{"compound": "hexagonal La2O3", "space_group": "P-3m1", "system": "Si on La's site next to Sr on La's site, charge -2, atom: Sr with 7 O at 2.44 to 3.03 Å, part of the defect", "method": "PBEsol ΔSCF on r2SCAN geometries", "remark": "such values missed their lab check, which had only other elements", "Sr 3d core-level binding energy shift relative to substitutional Sr on the La site in charge state -1 [eV]": 0.29}